First-principles data

Crystal; Case; Method; Remark; Result
[HfI4···HOSiH2OSiH2OH]‡ transition state on the gas-phase pathway to Hf(OSiH2OSiH2OH)I3 + HI; "singlet path; second reactant: a molecular model of a pair of neighbouring silanols; surface modeled: silica"; ωB97X-D3(BJ); another of the model's groups binds in the highest saddle, which may lie too low; "absolute value of the imaginary frequency 626 cm-1; length of the additional Hf-O bond between the two reactants 2.31 Å; Hf-O Mayer bond order (extra bond between the reactants) 0.37; Hirshfeld fragment charge (first reactant) -0.03 e"
Cl_1 on Ti(0001); -; r²SCAN+rVV10; this method missed its lab check on barriers; activation energy for adatom hopping along the easiest direction 0.263 eV